First-principles data

Crystal; Case; Functional; Remark; Result
SiMe3Cl adsorbed on amorphous SiO2 with 4.1 F per nm²; coverage 0.69 per nm², intact; HSE06-D3//r2SCAN+rVV10; "not checked against measurements; one small patch, and a learned potential made the glass; the surface is metastable, as it has a lower form"; adsorption energy (negative if bound) -0.66 eV
NH2 on Si(110) terminated by one H atom per surface Si atom; coverage 0.80 per nm², intact; HSE06-D3//r2SCAN+rVV10; "not checked against measurements; at best metastable, as a reacted form is lower in r2SCAN+rVV10; a bond of the surface opens"; adsorption energy (negative if bound) -1.38 eV
BMe3 adsorbed on amorphous HfO2 with 6.7 OH per nm²; coverage 0.84 per nm², intact; r2SCAN+rVV10; "not checked against measurements; one small patch, and a learned potential made the glass"; adsorption energy (negative if bound) -0.82 eV
MoO2I2 adsorbed on Mo(110) already carrying 8.9 C adatoms per square nanometre; 1.12 nm² cell; optB88-vdW//rev-vdW-DF2; "the same calculation in rev-vdW-DF2 missed its lab check on clean surfaces; the surface itself rearranges; the layer rearranges into a higher form than its reference, and a lower one may exist; it may split as it lands; the layer has a lower arrangement that the search missed; may include a further rebuilding of the surface"; adsorption energy E_ads (negative = bound) -6.73 eV
acetylacetone (enol) adsorbed on bare α-Al2O3(0001); coverage 0.73 per nm², intact; RPA+rSE@PBEsol//r2SCAN+rVV10; at best metastable, as a reacted form is lower in r2SCAN+rVV10; adsorption energy (negative if bound) -2.04 eV
CH3CHCHC(CH3)O adsorbed on Co/Si-terminated CoSi2(110); -; RPBE//rev-vdW-DF2; the same calculation in rev-vdW-DF2 missed its lab check; "adsorption energy E_ads (negative = bound) -0.71 eV; reaction energy to form it from the gases CH4, H2O and H2 5.25 eV"